Simulation summary

Task: estimate the PBEsol result for Zn4Ga7Al (Amm2).
Answer: D_calc 6.024 g/cc, average distance from each atom to its closest neighbor 2.584 Å, lattice parameter a 4.220 Å, length of lattice vector b 8.337 Å, c 12.17 Å and mean distance d_avg of the 8 nearest atoms from the Zn site 2.591 Å

Q: What does LDA give for monoclinic AlGa3As4 (Cm, no. 8)?
A: The D_calc is 5.025 g/cc, the average distance from each atom to its closest neighbor is 2.428 Å, the lattice parameter a is 14.74 Å, the length of lattice vector b is 3.960 Å, the c is 6.852 Å and the ∠(a, c) of the conventional cell is 117.7 degrees.

Q: What does PBE give for MgAg2In (Fm-3m)?
A: The D_calc is 7.611 g/cc, the average distance from each atom to its closest neighbor is 2.930 Å, the lattice parameter a is 6.766 Å and the mean distance d_avg of the 8 nearest atoms from the In site is 2.930 Å.

Q: What does PBEsol give for V4CN3 (Cmmm)?
A: The D_calc is 6.276 g/cc, the average distance from each atom to its closest neighbor is 2.019 Å, the lattice parameter a is 5.773 Å, the length of lattice vector b is 8.177 Å, the c is 2.890 Å and the mean distance d_avg of the 6 nearest atoms from the V site is 2.043 Å.

Q: What does r²SCAN give for ZrSiCSn (Pmm2)?
A: The D_calc is 5.584 g/cc, the average distance from each atom to its closest neighbor is 2.183 Å, the lattice parameter a is 3.058 Å, the length of lattice vector b is 3.265 Å, the c is 7.448 Å and the mean distance d_avg of the 2 nearest atoms from the Zr site is 2.837 Å.

Q: What does PBEsol give for trigonal MoTaN (P3m1, no. 156)?
A: The D_calc is 12.71 g/cc, the average distance from each atom to its closest neighbor is 2.122 Å, the lattice parameter a is 3.068 Å, the c is 4.664 Å and the mean distance d_avg of the 3 nearest atoms from the Ta site is 2.140 Å.

Experiment gives PbSnS2 (teallite, Pnma) a density of 6.48 g/cm³ (from X-ray cell).
Q: What does LDA give for PbSnS2 (P21/c)?
A: The D_calc is 6.803 g/cc, the average distance from each atom to its closest neighbor is 2.631 Å, the lattice parameter a is 5.823 Å, the length of lattice vector b is 11.26 Å, the c is 5.810 Å and the ∠(a, c) of the conventional cell is 91.25 degrees.

Task: estimate the PBE result for tetragonal NbTiPb2O6 (P4/mmm, no. 123).
Answer: D_calc 8.281 g/cc, average distance from each atom to its closest neighbor 2.157 Å, lattice parameter a 4.027 Å, c 8.051 Å and mean distance d_avg of the 12 nearest atoms from the Pb site 2.850 Å

Q: What does r²SCAN give for CoTiF6 (Fm-3m) (remark: not the ground state)?
A: The D_calc is 3.172 g/cc, the average distance from each atom to its closest neighbor is 1.889 Å, the lattice parameter a is 7.732 Å and the mean distance d_avg of the 6 nearest atoms from the Ti site is 1.874 Å.

Experiment gives CuAlO2 (rhombohedral, R-3m) a density of 5.104 g/cm³ (X-ray).
Q: What does PBEsol give for CuAlO2 (P3m1)?
A: The D_calc is 4.649 g/cc, the average distance from each atom to its closest neighbor is 1.825 Å, the lattice parameter a is 3.048 Å, the c is 5.439 Å and the mean distance d_avg of the 4 nearest atoms from the Al site is 1.815 Å.

Task: estimate the PBEsol result for tetragonal NbBiBa2O6 (P4/mmm, no. 123).
Answer: D_calc 7.135 g/cc, average distance from each atom to its closest neighbor 2.246 Å, lattice parameter a 4.279 Å, c 8.547 Å and mean distance d_avg of the 12 nearest atoms from the Ba site 3.027 Å

Q: What does PBE give for orthorhombic SnTiSr2O6 (Amm2, no. 38)?
A: The D_calc is 5.506 g/cc, the average distance from each atom to its closest neighbor is 2.089 Å, the lattice parameter a is 7.985 Å, the length of lattice vector b is 5.728 Å, the c is 5.773 Å and the mean distance d_avg of the 6 nearest atoms from the Sn site is 2.047 Å.

Q: What does PBEsol give for monoclinic Cu7NaO4 (C2/m, no. 12)?
A: The D_calc is 5.521 g/cc, the average distance from each atom to its closest neighbor is 1.850 Å, the lattice parameter a is 6.183 Å, the length of lattice vector b is 5.952 Å, the c is 8.726 Å and the ∠(a, c) of the conventional cell is 94.97 degrees.

Task: estimate the PBEsol result for rhombohedral NiRuGe4 (R-3m, no. 166).
Answer: D_calc 7.828 g/cc, average distance from each atom to its closest neighbor 2.468 Å, lattice parameter a 4.053 Å, c 20.14 Å and mean distance d_avg of the 10 nearest atoms from the Ge site 2.726 Å

Task: estimate the PBE+D3(BJ) result for trigonal InAlP2 (P-3m1, no. 164).
Answer: D_calc 3.935 g/cc, average distance from each atom to its closest neighbor 2.457 Å, lattice parameter a 3.732 Å, c 14.26 Å and mean distance d_avg of the 3 nearest atoms from the In site 2.784 Å

Task: estimate the PBE result for Hf3InN4 (Pm-3m).
Answer: D_calc 12.07 g/cc, average distance from each atom to its closest neighbor 2.299 Å, lattice parameter a 4.597 Å and mean distance d_avg of the 6 nearest atoms from the In site 2.299 Å

Task: estimate the PBE result for rhombohedral Ga2PbCeO6 (R32, no. 155).
Answer: D_calc 7.989 g/cc, average distance from each atom to its closest neighbor 2.074 Å, lattice parameter a 5.583 Å, c 13.46 Å and mean distance d_avg of the 6 nearest atoms from the Ga site 2.018 Å

Task: estimate the PBE result for IrVO4 (P-421m).
Answer: D_calc 8.120 g/cc, average distance from each atom to its closest neighbor 1.904 Å, lattice parameter a 4.656 Å, c 5.795 Å and mean distance d_avg of the 6 nearest atoms from the Ir site 2.036 Å

Q: What does PBE give for tetragonal CaLi2Si (P4/mmm, no. 123) (P4/mmm ordering, 67% unlike pairs)?
A: The D_calc is 1.596 g/cc and the average distance from each atom to its closest neighbor is 3.041 Å.

Q: What does r²SCAN give for ScIn4Al3N8 (Pm)?
A: The D_calc is 5.384 g/cc, the average distance from each atom to its closest neighbor is 1.987 Å, the lattice parameter a is 5.836 Å, the length of lattice vector b is 3.362 Å, the c is 10.96 Å and the ∠(a, c) of the conventional cell is 90.21 degrees.

Task: estimate the PBEsol result for orthorhombic NbScY2 (Pmm2, no. 25).
Answer: D_calc 5.292 g/cc, average distance from each atom to its closest neighbor 3.065 Å, lattice parameter a 3.252 Å, length of lattice vector b 5.113 Å, c 5.958 Å and mean distance d_avg of the 12 nearest atoms from the Sc site 3.258 Å

Q: What does PBE give for cubic Pd3Ge (Pm-3m, no. 221)?
A: The D_calc is 10.71 g/cc, the average distance from each atom to its closest neighbor is 2.780 Å, the lattice parameter a is 3.931 Å and the mean distance d_avg of the 12 nearest atoms from the Ge site is 2.780 Å.

Q: What does PBEsol give for orthorhombic TaHfSi2 (Immm, no. 71)?
A: The D_calc is 10.64 g/cc, the average distance from each atom to its closest neighbor is 2.623 Å, the lattice parameter a is 3.682 Å, the length of lattice vector b is 4.683 Å, the c is 7.521 Å and the mean distance d_avg of the 12 nearest atoms from the Hf site is 2.872 Å.

Experiment gives GaSb (F-43m) a density of 5.6137 g/cm³ (single crystal, 298 K).
Task: estimate the PBEsol result for GaSb (R-3m).
Answer: D_calc 5.516 g/cc, average distance from each atom to its closest neighbor 2.558 Å, lattice parameter a 4.330 Å, c 21.30 Å and mean distance d_avg of the 4 nearest atoms from the Sb site 2.702 Å

Task: estimate the PBE result for Si2HfCN2 (P3m1).
Answer: D_calc 6.781 g/cc, average distance from each atom to its closest neighbor 2.006 Å, lattice parameter a 2.974 Å, c 17.57 Å and mean distance d_avg of the 6 nearest atoms from the Si site 2.166 Å

Task: estimate the PBEsol result for trigonal Na2As2SnS6 (P-3, no. 147).
Answer: D_calc 3.432 g/cc, average distance from each atom to its closest neighbor 2.432 Å, lattice parameter a 6.534 Å, c 6.633 Å and mean distance d_avg of the 7 nearest atoms from the Na site 2.974 Å

Task: estimate the PBE+D3(BJ) result for hexagonal HfTaSe4 (P-6m2, no. 187).
Answer: D_calc 8.226 g/cc, average distance from each atom to its closest neighbor 2.638 Å, lattice parameter a 3.526 Å, c 12.66 Å and mean distance d_avg of the 6 nearest atoms from the Hf site 2.656 Å

When unstrained KNbO3 (cubic perovskite, Pm-3m) is measured, the density is 4.634 g/cm³ (calculated from crystal structure).
Task: estimate the PBEsol result for KNbO3 (Pm-3m) (-2% biaxial strain in the (001) plane).
Answer: D_calc 4.876 g/cc, average distance from each atom to its closest neighbor 2.126 Å, minimum first-shell coordination distance d_min of K 2.762 Å, longest center-to-vertex distance in the K coordination polyhedron 2.802 Å and (001) out-of-plane strain 0.786 %

When SiC (P63mc) is measured, the density is 3.217 g/cm³ (green abrasive grain, 99.5% SiC).
Task: estimate the PBEsol result for hexagonal SiC (P-6m2, no. 187).
Answer: D_calc 3.715 g/cc, average distance from each atom to its closest neighbor 2.081 Å, lattice parameter a 2.846 Å, c 2.555 Å and minimum distance from Si to any other atom 2.081 Å

Task: estimate the PBEsol result for InPbTe2 (P4/mmm).
Answer: D_calc 7.640 g/cc, average distance from each atom to its closest neighbor 3.153 Å, lattice parameter a 4.459 Å, c 6.311 Å and mean distance d_avg of the 6 nearest atoms from the Te site 3.154 Å

Task: estimate the PBE result for orthorhombic Al4P2AsSb (Pmm2, no. 25).
Answer: D_calc 3.224 g/cc, average distance from each atom to its closest neighbor 2.461 Å, lattice parameter a 4.058 Å, length of lattice vector b 4.059 Å, c 11.46 Å and mean distance d_avg of the 4 nearest atoms from the Al site 2.486 Å

Q: What does r²SCAN give for trigonal W2HfCN2 (P3m1, no. 156)?
A: The D_calc is 15.04 g/cc, the average distance from each atom to its closest neighbor is 2.171 Å, the lattice parameter a is 3.066 Å, the c is 7.952 Å and the mean distance d_avg of the 6 nearest atoms from the W site is 2.206 Å.